Simulation summary

Crystal & Space group & System & Theory & Near-Fermi-level density of states (DOS, window half-width ≈ 0.2 eV) [states/eV per atom] \\
\hline
intermetallic AgSn5(100) & Cmmm & 5.0 Å slab & GAM & 0.417 \\
Sc3PTe(010) & P21/m & 7.8 Å slab & TM & 1.086 \\